1. α-cristobalite SiO2(101) with 4.9 single silanols per nm², surface O atom (bonded to Si, and to Co of the adsorbate; 0.3 Å below the adsorbate-free surface's top heavy atom) beside the adsorbed product of the step O-Co(C5H5)* + H2S → O-Co(SH)* + CpH (earlier: CoCp2 binds at O-H and loses Cp as CpH), coverage 0.61 per nm²: r2SCAN ΔSCF on r2SCAN+rVV10 geometries (remark: its lab check passed, but had no case like this; the product may have lower forms) EB(O 1s) (adsorbate-free surface E_vac = 0, calibrated to one experimental line) 536.09 eV, XPS chemical shift of O 1s from the substrate component -1.88 eV, O 1s XPS shift due to initial-state effects, measured from the substrate's own peak -1.21 eV, screening component of the substrate-referenced oxygen 1s binding-energy shift -0.67 eV
2. hydroxyl-covered (0001) face of alpha-Al2O3 bearing 15.3 bridged OH groups per square nanometre, O atom (in a molecule with no bond to the surface; bonded to C and Hf; one of 4 alike) of intact adsorbed Hf(OtBu)4, surface coverage 0.73 nm⁻²: HSE06 ΔSCF on r2SCAN+rVV10 geometries (remark: its lab check passed, but had no case like this) EB(O 1s) (adsorbate-free surface E_vac = 0, calibrated to one experimental line) 535.62 eV, XPS chemical shift of O 1s from the substrate component 1.47 eV
3. pristine wurtzite ZnO(10-10), surface O atom (bonded to H and 3 Zn; level with the adsorbate-free surface's top heavy atom) beside the adsorbed product of the step MeOH → OMe* + H* (MeOH dissociates at a bond to H), surface coverage 0.75 nm⁻²: r2SCAN ΔSCF on r2SCAN+rVV10 geometries (remark: the product may have lower forms) EB(O 1s) (adsorbate-free surface E_vac = 0, calibrated to one experimental line) 537.53 eV, XPS chemical shift of O 1s from the substrate component 2.06 eV, O 1s XPS shift due to initial-state effects, measured from the substrate's own peak 0.96 eV, screening component of the substrate-referenced oxygen 1s binding-energy shift 1.10 eV
4. clean m-HfO2(-111), surface O atom (bonded to 2 Hf, and to P of the adsorbate; 0.1 Å above the adsorbate-free surface's top heavy atom) beside reacted PCl3 (split into Cl2P (on Hf and O) and Cl (on Hf)), surface coverage 0.76 nm⁻²: PBEsol ΔSCF on r2SCAN+rVV10 geometries (remark: its lab check passed, but had no case like this; other products may be lower) EB(O 1s) (adsorbate-free surface E_vac = 0, calibrated to one experimental line) 537.58 eV, XPS chemical shift of O 1s from the substrate component 1.93 eV